orthorhombic Al<sub>2</sub>W<sub>3</sub>O<sub>12</sub> was studied in r²SCAN, where its bulk-to-shear modulus ratio equals 1.29, its speed of sound (longitudinal) equals 4.67 km/s, its S-wave velocity V<sub>S</sub> equals 2.89 km/s, its average sound speed v<sub>avg</sub> equals 3.18 km/s, its T<sub>D</sub> equals 381 K and its κ<sub>L</sub>,min equals 0.94 W m⁻¹ K⁻¹. CrTi<sub>3</sub>(PO<sub>4</sub>)<sub>6</sub> (#146) was studied in r²SCAN, where its bulk-to-shear modulus ratio equals 1.37, its speed of sound (longitudinal) equals 6.16 km/s, its S-wave velocity V<sub>S</sub> equals 3.75 km/s, its average sound speed v<sub>avg</sub> equals 4.14 km/s, its T<sub>D</sub> equals 524 K and its κ<sub>L</sub>,min equals 1.4 W m⁻¹ K⁻¹.